We ran r²SCAN on Ir segregated at the Σ9 (221)[1-10] symmetric tilt grain boundary in bcc Mo (one solute atom per 0.89 nm²) (remark: not checked against measurements) and found that its free-surface segregation energy from a substitutional site in bulk Mo (negative if bound) (solute at its most stable site on either fracture surface) is -1.03 eV.